Compound & Symmetry & Theory & Splitting of the top two valence bands [eV] \\
\hline
NaCaBr$_{3}$ & R$\bar{3}$ & r²SCAN+rVV10 & 0.00 \\
Ba2LuBiO6 & R-3 & DFT-r2SCAN & 0.00 \\
NaMgAlH6 & P42nm & DFT-r2SCAN & 0.00 \\
C$_{9}$H$_{11}$N$_{3}$O$_{2}$ & P$\bar{1}$ & r²SCAN+rVV10 & 0.02 \\
BiGaRh$_{2}$S$_{6}$ & P2$_{1}$/m & DFT-r2SCAN & 0.13 \\
SrBiO2(NO3) & Cm & DFT-r2SCAN & 0.43 \\
NASICON-type TlTi$_{2}$(PO$_{4}$)$_{3}$ & - & DFT-r2SCAN & 0.04 \\
HgZnCr2O8 & P-3m1 & DFT-r2SCAN & 0.00 \\
C$_{12}$H$_{13}$N$_{3}$ & P$\bar{1}$ & r²SCAN+rVV10 & 0.18 \\
BaTiGeO5 & C2/c & DFT-r2SCAN & 0.01 \\
C$_{13}$H$_{15}$NO$_{4}$ & P$\bar{1}$ & r²SCAN+rVV10 & 0.29 \\
Sr$_{3}$Al$_{2}$TiO$_{8}$ & P$\bar{3}$m1 & DFT-r2SCAN & 0.29 \\
CuSnSbSe$_{3}$ & P2$_{1}$/m & r²SCAN+rVV10 & 0.28 \\
dolomite-type MgSn(BO$_{3}$)$_{2}$ & - & DFT-r2SCAN & 0.00 \\
NaLi$_{3}$V$_{4}$O$_{12}$ & C2 & DFT-r2SCAN & 0.10 \\
Na$_{2}$GaBSe$_{4}$ & I$\bar{4}$ & DFT-r2SCAN & 0.66 \\
Ga3AsSe3 & Cm & r²SCAN+rVV10 & 0.77 \\
Y$_{2}$RhSbO$_{7}$ & Imma & DFT-r2SCAN & 0.64 \\
Cs4OAt2 & I4/mmm & r²SCAN+rVV10 & 0.00 \\
LuBi$_{2}$O$_{4}$Br & P4/mmm & DFT-r2SCAN & 0.71 \\
LiMgRhH$_{6}$ & P$\bar{4}$3m & DFT-r2SCAN & 0.00 \\
C$_{13}$H$_{14}$N$_{6}$O$_{3}$ & P$\bar{1}$ & r²SCAN+rVV10 & 0.01 \\
Al2SbP & P-4m2 & r²SCAN+rVV10 & 0.00 \\
Na2CuPS4 & I-4 & DFT-r2SCAN & 0.39 \\
C$_{10}$H$_{11}$ClO$_{4}$S & P2$_{1}$ & r²SCAN+rVV10 & 0.00 \\
CaAgScCl6 & P-31c & r²SCAN+rVV10 & 0.00 \\
Pb3GeSe4 & R3m & r²SCAN+rVV10 & 0.22 \\
(C$_{2}$H$_{10}$N$_{2}$)(C$_{4}$H$_{2}$O$_{4}$) & P$\bar{1}$ & r²SCAN+rVV10 & 0.02 \\
CsKAuH$_{3}$ & P6$_{3}$/mmc & DFT-r2SCAN & 0.06 \\
beta-LiUO$_{2}$(AsO$_{4}$) & - & DFT-r2SCAN & 0.17 \\
Ba2MoN3 & P-1 & DFT-r2SCAN & 1.49 \\
Sr$_{3}$WN$_{4}$ & C2/c & DFT-r2SCAN & 0.00 \\